Calculated properties

the gas-phase addition MoO2I2 + BH3 → MoH(O)(BH2O)I2
functional: transition-state theory with Eckart tunneling on PBE0-D3(BJ)//ωB97X-D3(BJ)
remark: not checked against measurements; in ωB97M-V at 300 °C it's limited by collisions, so only an upper bound; one step's saddle wasn't found in DFT; overstated, as the saddle lies below the reactants; may be far slower at low pressure
log10(k∞/cm³ molecule⁻¹ s⁻¹) at 100 °C: -9.2
log10(k∞/cm³ molecule⁻¹ s⁻¹) at 200 °C: -9.2
log10(k∞/cm³ molecule⁻¹ s⁻¹) at 300 °C: -9.1
log10(k∞/cm³ molecule⁻¹ s⁻¹) at 400 °C: -9.1

vapor-phase conversion of RhCl3 and N2O to RhOCl3 and N2 via oxygen transfer
functional: transition-state theory with Eckart tunneling on PBE0-D3(BJ)//ωB97X-D3(BJ)
remark: the same calculation in ωB97M-V missed its lab check on rates; a ground state's spin is unsure
log10(k∞/cm³ molecule⁻¹ s⁻¹) at 100 °C: -28.3
log10(k∞/cm³ molecule⁻¹ s⁻¹) at 200 °C: -25.0
log10(k∞/cm³ molecule⁻¹ s⁻¹) at 300 °C: -22.8
log10(k∞/cm³ molecule⁻¹ s⁻¹) at 400 °C: -21.2

the gas-phase abstraction SiBr4 + CH3 → SiBr3 + CH3Br
functional: transition-state theory with Eckart tunneling on r²SCAN-D4//ωB97X-D3(BJ)
log10(k∞/cm³ molecule⁻¹ s⁻¹) at 100 °C: -22.3
log10(k∞/cm³ molecule⁻¹ s⁻¹) at 200 °C: -20.3
log10(k∞/cm³ molecule⁻¹ s⁻¹) at 300 °C: -19.0
log10(k∞/cm³ molecule⁻¹ s⁻¹) at 400 °C: -18.0

ligand redistribution SnCl4(g) + SiH2Cl2(g) → SnHCl3(g) + SiHCl3(g)
functional: transition-state theory with Eckart tunneling on PBE0-D3(BJ)//ωB97X-D3(BJ)
remark: not checked against measurements
log10(k∞/cm³ molecule⁻¹ s⁻¹) at 100 °C: -31.2
log10(k∞/cm³ molecule⁻¹ s⁻¹) at 200 °C: -27.7
log10(k∞/cm³ molecule⁻¹ s⁻¹) at 300 °C: -25.5
log10(k∞/cm³ molecule⁻¹ s⁻¹) at 400 °C: -23.9

gas-phase formation of SiH3SiHCl2 and HN(CH3)2 from SiH3N(CH3)2 and SiH2Cl2 by silylation
functional: transition-state theory with Eckart tunneling on CCSD(T)//ωB97X-D3(BJ)
remark: not checked against measurements
log10(k∞/cm³ molecule⁻¹ s⁻¹) at 100 °C: -35.2
log10(k∞/cm³ molecule⁻¹ s⁻¹) at 200 °C: -30.9
log10(k∞/cm³ molecule⁻¹ s⁻¹) at 300 °C: -28.1
log10(k∞/cm³ molecule⁻¹ s⁻¹) at 400 °C: -26.1

gas-phase reaction Ru(C2H5)Cp(CO)2 + Si(OH)(NH2)3 → Ru(OSi(NH2)3)(C2H5)(CO)2 + CpH, second reactant: a molecular model of a silanol on nitride; surface modeled: silicon nitride
functional: transition-state theory with Eckart tunneling on PW6B95-D3(BJ)//ωB97X-D3(BJ)
remark: not checked against measurements; another of the model's groups binds in the highest saddle, which may lie too low; part of the path wasn't followed, so the barrier may be higher
log10(k∞/cm³ molecule⁻¹ s⁻¹) at 100 °C: -28.7
log10(k∞/cm³ molecule⁻¹ s⁻¹) at 200 °C: -26.3
log10(k∞/cm³ molecule⁻¹ s⁻¹) at 300 °C: -24.8
log10(k∞/cm³ molecule⁻¹ s⁻¹) at 400 °C: -23.6

gas-phase reaction CH3CH2OH + cyclo[OSiH2OSiH2] → CH3CH2OSiH2OSiH2OH, second reactant: a molecular model of a siloxane ring of two Si; surface modeled: silica
functional: transition-state theory with Eckart tunneling on PW6B95-D3(BJ)//ωB97X-D3(BJ)
remark: not checked against measurements
log10(k∞/cm³ molecule⁻¹ s⁻¹) at 100 °C: -18.0
log10(k∞/cm³ molecule⁻¹ s⁻¹) at 200 °C: -17.3
log10(k∞/cm³ molecule⁻¹ s⁻¹) at 300 °C: -16.8
log10(k∞/cm³ molecule⁻¹ s⁻¹) at 400 °C: -16.4

gas-phase reaction Si(CH3)2(N(CH3)2)2 + SiF(OSiH3)3 → SiF(CH3)2(N(CH3)2) + Si(OSiH3)3(N(CH3)2), second reactant: a molecular model of a fluoride; surface modeled: silica
functional: transition-state theory with Eckart tunneling on r²SCAN-D4//ωB97X-D3(BJ)
remark: not checked against measurements
log10(k∞/cm³ molecule⁻¹ s⁻¹) at 100 °C: -27.8
log10(k∞/cm³ molecule⁻¹ s⁻¹) at 200 °C: -25.7
log10(k∞/cm³ molecule⁻¹ s⁻¹) at 300 °C: -24.3
log10(k∞/cm³ molecule⁻¹ s⁻¹) at 400 °C: -23.3

the gas-phase reaction Hf(CH3O)(MeCp)2(CH3) + cyclo[NHSiH2NHSiH2] → Hf(cyclo[NSiH2NHSiH2])(CH3O)(MeCp)2 + CH4, second reactant: a molecular model of a silazane ring of two Si; surface modeled: silicon nitride
functional: transition-state theory with Eckart tunneling on r²SCAN-D4//ωB97X-D3(BJ)
remark: not checked against measurements; a structure keeps a stray imaginary mode
log10(k∞/cm³ molecule⁻¹ s⁻¹) at 100 °C: -24.1
log10(k∞/cm³ molecule⁻¹ s⁻¹) at 200 °C: -22.6
log10(k∞/cm³ molecule⁻¹ s⁻¹) at 300 °C: -21.5
log10(k∞/cm³ molecule⁻¹ s⁻¹) at 400 °C: -20.7

the gas-phase protolysis Rh(acac)3 + HI → Rh(acac)2I + Hacac, Hacac: acetylacetone (enol), acac: acetylacetonate
functional: transition-state theory with Eckart tunneling on PBE0-D3(BJ)//ωB97X-D3(BJ)
remark: the same calculation in ωB97M-V missed its lab check on rates
log10(k∞/cm³ molecule⁻¹ s⁻¹) at 100 °C: -23.4
log10(k∞/cm³ molecule⁻¹ s⁻¹) at 200 °C: -21.3
log10(k∞/cm³ molecule⁻¹ s⁻¹) at 300 °C: -19.9
log10(k∞/cm³ molecule⁻¹ s⁻¹) at 400 °C: -18.9

gas-phase formation of Al(C2H5)2(SiH3) and C2H6 from Al(C2H5)3 and SiH4 by silylation
functional: transition-state theory with Eckart tunneling on PBE0-D3(BJ)//ωB97X-D3(BJ)
remark: not checked against measurements
log10(k∞/cm³ molecule⁻¹ s⁻¹) at 100 °C: -25.6
log10(k∞/cm³ molecule⁻¹ s⁻¹) at 200 °C: -23.0
log10(k∞/cm³ molecule⁻¹ s⁻¹) at 300 °C: -21.2
log10(k∞/cm³ molecule⁻¹ s⁻¹) at 400 °C: -19.9

protonolysis reaction MoOCl4(g) + CH3OH(g) → MoO(CH3O)Cl3(g) + HCl(g)
functional: transition-state theory with Eckart tunneling on CCSD(T)//ωB97X-D3(BJ)
remark: the same calculation in ωB97M-V missed its lab check on rates; its basis overbinds saddles with such heavy atoms, so the barrier is probably too low
log10(k∞/cm³ molecule⁻¹ s⁻¹) at 100 °C: -14.9
log10(k∞/cm³ molecule⁻¹ s⁻¹) at 200 °C: -14.8
log10(k∞/cm³ molecule⁻¹ s⁻¹) at 300 °C: -14.6
log10(k∞/cm³ molecule⁻¹ s⁻¹) at 400 °C: -14.5

protonolysis reaction WCl6(g) + CH3OH(g) → W(CH3O)Cl5(g) + HCl(g)
functional: transition-state theory with Eckart tunneling on r²SCAN-D4//ωB97X-D3(BJ) (ωB97X-V for some structures)
remark: the same calculation in ωB97M-V missed its lab check on rates; part of the path wasn't followed, so the barrier may be higher
log10(k∞/cm³ molecule⁻¹ s⁻¹) at 100 °C: -22.2
log10(k∞/cm³ molecule⁻¹ s⁻¹) at 200 °C: -20.3
log10(k∞/cm³ molecule⁻¹ s⁻¹) at 300 °C: -19.1
log10(k∞/cm³ molecule⁻¹ s⁻¹) at 400 °C: -18.2

gas-phase ligand exchange InCp + Al(CH3)3 → In(CH3) + Al(CH3)2Cp
functional: transition-state theory with Eckart tunneling on PBE0-D3(BJ)//ωB97X-D3(BJ)
remark: not checked against measurements; a lower saddle may exist
log10(k∞/cm³ molecule⁻¹ s⁻¹) at 100 °C: -26.5
log10(k∞/cm³ molecule⁻¹ s⁻¹) at 200 °C: -23.9
log10(k∞/cm³ molecule⁻¹ s⁻¹) at 300 °C: -22.2
log10(k∞/cm³ molecule⁻¹ s⁻¹) at 400 °C: -20.9

gas-phase abstraction Ir(MeCp)(cod) + OH → Ir(cyclo[C(CH2)CHCHCHCH])(cod) + H2O, cod: 1,5-cyclooctadiene
functional: transition-state theory with Eckart tunneling on r²SCAN-D4//ωB97X-D3(BJ)
remark: not checked against measurements; overstated, as the saddle lies below the reactants
log10(k∞/cm³ molecule⁻¹ s⁻¹) at 100 °C: -9.3
log10(k∞/cm³ molecule⁻¹ s⁻¹) at 200 °C: -9.4
log10(k∞/cm³ molecule⁻¹ s⁻¹) at 300 °C: -9.8
log10(k∞/cm³ molecule⁻¹ s⁻¹) at 400 °C: -10.2

ligand redistribution HfCl4(g) + SiH2Cl2(g) → HfHCl3(g) + SiHCl3(g)
functional: transition-state theory with Eckart tunneling on ωB97M-V//ωB97X-D3(BJ)
remark: not checked against measurements; a lower saddle may exist
log10(k∞/cm³ molecule⁻¹ s⁻¹) at 100 °C: -30.1
log10(k∞/cm³ molecule⁻¹ s⁻¹) at 200 °C: -26.9
log10(k∞/cm³ molecule⁻¹ s⁻¹) at 300 °C: -24.8
log10(k∞/cm³ molecule⁻¹ s⁻¹) at 400 °C: -23.4

gas-phase reaction MoO2Br2 + SiCl(OSiH3)3 → MoO2BrCl + SiBr(OSiH3)3, second reactant: a molecular model of a chloride; surface modeled: silica
functional: transition-state theory with Eckart tunneling on PBE0-D3(BJ)//ωB97X-D3(BJ)
remark: not checked against measurements
log10(k∞/cm³ molecule⁻¹ s⁻¹) at 100 °C: -33.1
log10(k∞/cm³ molecule⁻¹ s⁻¹) at 200 °C: -29.8
log10(k∞/cm³ molecule⁻¹ s⁻¹) at 300 °C: -27.6
log10(k∞/cm³ molecule⁻¹ s⁻¹) at 400 °C: -26.0

gas-phase abstraction TiCpCl3 + H → TiCpCl2 + HCl
functional: transition-state theory with Eckart tunneling on r²SCAN-D4//ωB97X-D3(BJ)
remark: not checked against measurements
log10(k∞/cm³ molecule⁻¹ s⁻¹) at 100 °C: -11.2
log10(k∞/cm³ molecule⁻¹ s⁻¹) at 200 °C: -11.1
log10(k∞/cm³ molecule⁻¹ s⁻¹) at 300 °C: -11.0
log10(k∞/cm³ molecule⁻¹ s⁻¹) at 400 °C: -11.0

the gas-phase oxidative addition Ru(chd)(CO)2 + SiH2Cl2 → Ru(SiH2Cl)(chd)Cl(CO)2, chd: 1,3-cyclohexadiene
functional: transition-state theory with Eckart tunneling on PW6B95-D3(BJ)//ωB97X-D3(BJ)
remark: the same calculation in ωB97M-V missed its lab check on rates; part of the path wasn't followed, so the barrier may be higher; overstated, as the saddle lies below the reactants; may be far slower at low pressure
log10(k∞/cm³ molecule⁻¹ s⁻¹) at 100 °C: -14.3
log10(k∞/cm³ molecule⁻¹ s⁻¹) at 200 °C: -14.7
log10(k∞/cm³ molecule⁻¹ s⁻¹) at 300 °C: -14.9
log10(k∞/cm³ molecule⁻¹ s⁻¹) at 400 °C: -15.1

gas-phase oxidative addition IrCp(CO) + H2O → IrHCp(OH)(CO)
functional: transition-state theory with Eckart tunneling on PBE0-D3(BJ)//ωB97X-D3(BJ)
remark: the same calculation in ωB97M-V missed its lab check on rates; needs a change of spin, so may be far slower; overstated, as the saddle lies below the reactants; may be far slower at low pressure; strong spin-orbit coupling is left out
base-10 logarithm of the bimolecular rate constant in cm³ molecule⁻¹ s⁻¹ for the singlet path at 100 °C in the high-pressure limit: -10.5
base-10 logarithm of the bimolecular rate constant in cm³ molecule⁻¹ s⁻¹ for the singlet path at 200 °C in the high-pressure limit: -11.3
base-10 logarithm of the bimolecular rate constant in cm³ molecule⁻¹ s⁻¹ for the singlet path at 300 °C in the high-pressure limit: -11.7
base-10 logarithm of the bimolecular rate constant in cm³ molecule⁻¹ s⁻¹ for the singlet path at 400 °C in the high-pressure limit: -12.0

the gas-phase protolysis Al(CH3)3 + HCOOH → Al(HCOO)(CH3)2 + CH4
functional: transition-state theory with Eckart tunneling on r²SCAN-D4//ωB97X-D3(BJ)
remark: the same calculation in ωB97M-V missed its lab check on rates; in ωB97M-V at 300 °C it's limited by collisions, so only an upper bound; overstated, as the saddle lies below the reactants
log10(k∞/cm³ molecule⁻¹ s⁻¹) at 100 °C: -9.4
log10(k∞/cm³ molecule⁻¹ s⁻¹) at 200 °C: -9.3
log10(k∞/cm³ molecule⁻¹ s⁻¹) at 300 °C: -9.3
log10(k∞/cm³ molecule⁻¹ s⁻¹) at 400 °C: -9.3

gas-phase protolysis Si(CH3)3(N(CH3)2) + N2H4 → Si(CH3)2(N(CH3)2)(NHNH2) + CH4
functional: transition-state theory with Eckart tunneling on PBE0-D3(BJ)//ωB97X-D3(BJ)
remark: the same calculation in ωB97M-V missed its lab check on rates
log10(k∞/cm³ molecule⁻¹ s⁻¹) at 100 °C: -40.9
log10(k∞/cm³ molecule⁻¹ s⁻¹) at 200 °C: -35.5
log10(k∞/cm³ molecule⁻¹ s⁻¹) at 300 °C: -31.9
log10(k∞/cm³ molecule⁻¹ s⁻¹) at 400 °C: -29.4

gas-phase ligand exchange Ir(EtCp)(chd) + Al(CH3)3 → Ir(CH3)(chd) + Al(EtCp)(CH3)2, chd: 1,3-cyclohexadiene
functional: transition-state theory with Eckart tunneling on PW6B95-D3(BJ)//ωB97X-D3(BJ)
remark: not checked against measurements; in ωB97M-V at 300 °C it's limited by the products' separation, so only an upper bound
log10(k∞/cm³ molecule⁻¹ s⁻¹) at 100 °C: -32.6
log10(k∞/cm³ molecule⁻¹ s⁻¹) at 200 °C: -27.4
log10(k∞/cm³ molecule⁻¹ s⁻¹) at 300 °C: -24.3
log10(k∞/cm³ molecule⁻¹ s⁻¹) at 400 °C: -22.8

gas-phase formation of Nb(SiH3)(CH3)3Cl and HCl from Nb(CH3)3Cl2 and SiH4 by silylation
functional: transition-state theory with Eckart tunneling on PW6B95-D3(BJ)//ωB97X-D3(BJ)
remark: not checked against measurements
log10(k∞/cm³ molecule⁻¹ s⁻¹) at 100 °C: -36.7
log10(k∞/cm³ molecule⁻¹ s⁻¹) at 200 °C: -31.5
log10(k∞/cm³ molecule⁻¹ s⁻¹) at 300 °C: -28.1
log10(k∞/cm³ molecule⁻¹ s⁻¹) at 400 °C: -25.7

gas-phase abstraction Hf(N(CH3)2)4 + H → Hf(CH3NCH2)(N(CH3)2)3 + H2
functional: transition-state theory with Eckart tunneling on PW6B95-D3(BJ)//ωB97X-D3(BJ)
remark: not checked against measurements
log10(k∞/cm³ molecule⁻¹ s⁻¹) at 100 °C: -10.6
log10(k∞/cm³ molecule⁻¹ s⁻¹) at 200 °C: -10.5
log10(k∞/cm³ molecule⁻¹ s⁻¹) at 300 °C: -10.4
log10(k∞/cm³ molecule⁻¹ s⁻¹) at 400 °C: -10.3

protonolysis reaction B(CH3)3(g) + HCOOH(g) → B(CH3)2(OCHO)(g) + CH4(g)
functional: transition-state theory with Eckart tunneling on PW6B95-D3(BJ)//ωB97X-D3(BJ)
remark: the same calculation in ωB97M-V missed its lab check on rates
log10(k∞/cm³ molecule⁻¹ s⁻¹) at 100 °C: -20.9
log10(k∞/cm³ molecule⁻¹ s⁻¹) at 200 °C: -19.7
log10(k∞/cm³ molecule⁻¹ s⁻¹) at 300 °C: -18.9
log10(k∞/cm³ molecule⁻¹ s⁻¹) at 400 °C: -18.3

the gas-phase silylation Nb(N(CH3)2)5 + SiH4 → Nb(N(CH3)2)4(SiH3) + HN(CH3)2
functional: transition-state theory with Eckart tunneling on ωB97M-V//ωB97X-D3(BJ)
remark: not checked against measurements
log10(k∞/cm³ molecule⁻¹ s⁻¹) at 100 °C: -31.7
log10(k∞/cm³ molecule⁻¹ s⁻¹) at 200 °C: -28.0
log10(k∞/cm³ molecule⁻¹ s⁻¹) at 300 °C: -25.5
log10(k∞/cm³ molecule⁻¹ s⁻¹) at 400 °C: -23.7

gas-phase formation of CH3Si(CH3)2SiH3 and CH4 from Si(CH3)4 and SiH4 by silylation
functional: transition-state theory with Eckart tunneling on r²SCAN-D4//ωB97X-D3(BJ)
remark: not checked against measurements
log10(k∞/cm³ molecule⁻¹ s⁻¹) at 100 °C: -54.8
log10(k∞/cm³ molecule⁻¹ s⁻¹) at 200 °C: -45.8
log10(k∞/cm³ molecule⁻¹ s⁻¹) at 300 °C: -39.9
log10(k∞/cm³ molecule⁻¹ s⁻¹) at 400 °C: -35.7

gas-phase reaction MoOF4 + SiH3OH → Mo(OSiH3)(OH)F4, second reactant: a molecular model of a lone silanol, in its smallest model; surface modeled: silica
functional: transition-state theory with Eckart tunneling on PBE0-D3(BJ)//ωB97X-D3(BJ) (ωB97X-V for some structures)
remark: not checked against measurements
log10(k∞/cm³ molecule⁻¹ s⁻¹) at 100 °C: -26.2
log10(k∞/cm³ molecule⁻¹ s⁻¹) at 200 °C: -23.9
log10(k∞/cm³ molecule⁻¹ s⁻¹) at 300 °C: -22.3
log10(k∞/cm³ molecule⁻¹ s⁻¹) at 400 °C: -21.2

gas-phase oxidative addition Rh(C2H4)(acac) + Si2H6 → Rh(C2H4)(SiH3)2(acac), acac: acetylacetonate
functional: transition-state theory with Eckart tunneling on r²SCAN-D4//ωB97X-D3(BJ)
remark: the same calculation in ωB97M-V missed its lab check on rates; in ωB97M-V at 300 °C it's limited by collisions, so only an upper bound; overstated, as the saddle lies below the reactants; may be far slower at low pressure
log10(k∞/cm³ molecule⁻¹ s⁻¹) at 100 °C: -9.5
log10(k∞/cm³ molecule⁻¹ s⁻¹) at 200 °C: -9.4
log10(k∞/cm³ molecule⁻¹ s⁻¹) at 300 °C: -9.4
log10(k∞/cm³ molecule⁻¹ s⁻¹) at 400 °C: -9.4

gas-phase formation of Al(SiHCl2)Cl2 and HCl from AlCl3 and SiH2Cl2 by silylation
functional: transition-state theory with Eckart tunneling on CCSD(T)//ωB97X-D3(BJ)
remark: not checked against measurements
log10(k∞/cm³ molecule⁻¹ s⁻¹) at 100 °C: -39.0
log10(k∞/cm³ molecule⁻¹ s⁻¹) at 200 °C: -33.8
log10(k∞/cm³ molecule⁻¹ s⁻¹) at 300 °C: -30.4
log10(k∞/cm³ molecule⁻¹ s⁻¹) at 400 °C: -28.0

the gas-phase reaction HfCp2Cl2 + Si(O)(OSiH3)2 → Hf(OSi(OSiH3)2(cyclo[CHCHCHCHCH]))CpCl2, second reactant: a molecular model of a silanone, which is an Si=O; surface modeled: silica
functional: transition-state theory with Eckart tunneling on PW6B95-D3(BJ)//ωB97X-D3(BJ)
remark: not checked against measurements
log10(k∞/cm³ molecule⁻¹ s⁻¹) at 100 °C: -23.8
log10(k∞/cm³ molecule⁻¹ s⁻¹) at 200 °C: -22.2
log10(k∞/cm³ molecule⁻¹ s⁻¹) at 300 °C: -21.2
log10(k∞/cm³ molecule⁻¹ s⁻¹) at 400 °C: -20.4